First-principles data

Fe3PtNi2, (110) film, about 7 Å thick (on the ordered crystal's own axes), with Ru for the outermost Fe by PBEsol => work function 5.1 eV